Calculated properties

- amorphous HfO2 on amorphous InGaZn4O7, O atom (bonded to 3 Zn at 1.98 to 2.08 Å and 1 In at 2.15 Å; 2.9 Å from the defect's centre; 5.7 Å into the amorphous InGaZn4O7 from the interface) at an O vacancy (charge 0; 5.5 Å into the amorphous InGaZn4O7 from the interface) in a stack: PBEsol ΔSCF on HSE06 geometries (remark: atoms' shifts narrowly missed their lab check; one small model of the interface) O 1s core-level shift relative to the same atom in the defect-free structure 0.00 eV, O 1s core-level shift in the initial-state approximation, with respect to the same atom in the absence of the defect 0.12 eV, final-state (screening) contribution to the O 1s binding energy shift relative to the same atom in the defect-free structure -0.12 eV
- wurtzite beryllium oxide in P6$_{3}$mc, F$_{O}$-Li$_{Be}$ complex, lowest-energy configuration for each charge state: HSEsol (remark: not checked against measurements) min eig(P$_{ij}$), elastic dipole tensor, q = +1, E$_{F}$ − E$_{VBM}$ = 0 (positive for expansion) 8.1 eV, intermediate principal value of the force dipole tensor (elastic dipole, positive for dilation of the crystal) in the +1 charge state, E$_{F}$ at the valence band top 9.1 eV, largest principal elastic dipole component, q = +1, Fermi level referenced to and set at the VBM (positive sign for lattice dilation) 9.9 eV
- bare monoclinic ZrO2(-111), F atom (bonded to Si; F-Si 1.63 Å) of intact adsorbed SiF4, coverage 0.75 per nm²: r2SCAN ΔSCF on r2SCAN+rVV10 geometries (remark: its lab check passed, but had no case like this; at best metastable, as a reacted form is lower) F 1s core ionization energy (relative to the vacuum level of the surface with no adsorbate, calibrated using one experimental peak) 690.50 eV
- initially bare Rh(111), after adsorbing 5.4 Cl per nm², 0.75 nm² cell: RPBE//r2SCAN+rVV10 (remark: r2SCAN+rVV10 missed its lab check on level shifts; r2SCAN+rVV10's magnetism here may be an artefact) WF 4.92 eV, ΔΦ relative to the unmodified surface -0.06 eV